Simulation summary

We ran transition-state theory on r2SCAN+rVV10 on the reaction C5H15N2Si* → CH3* + C4H12N2Si* at a full inhibitor layer of tris(dimethylamino)(methyl)silane (bound by SiMe(NMe2)3 → SiC5H15N2* + C2H6N*; 1.3 per nm²) on clean (110) facet of W (1.48 nm² cell) (remark: this method missed its lab check on layers' densities and losses; a higher saddle may lie on the way; with estimated vibrations) and found that its Arrhenius activation energy of the forward reaction (250 °C) is 1.18 eV, its log10 of the prefactor of the forward reaction in s⁻¹ (250 °C) is 12.9, its log10 of the rate constant of the forward reaction in s⁻¹ (250 °C) is 1.6 and its log10 of the forward rate per site in s⁻¹, ignoring the reverse reaction (250 °C) is 1.6.